DFT results

Formula & Symmetry & Case & Theory & Remark & ω$_{max}$(Γ) [1/cm] \\
\hline
AlB$_{2}$P$_{3}$ & #156 & uniaxially strained by -0.75% along [0001] & DFT-r2SCAN & without LO-TO splitting & 772 \\
MgHg$_{2}$Sn$_{2}$Se$_{5}$ & #160 & - & PET-OMat-S (machine-learned potential) & without LO-TO splitting & 211 \\
anti-ThCr2Si2-type La$_{2}$BiO$_{2}$ & - & under +2.25% shear between [001] and [100] & DFT-HSE06 & without LO-TO splitting & 440 \\
SnGe6Si & P3m1 & at 1 GPa & DFT-r2SCAN & without LO-TO splitting & 374 \\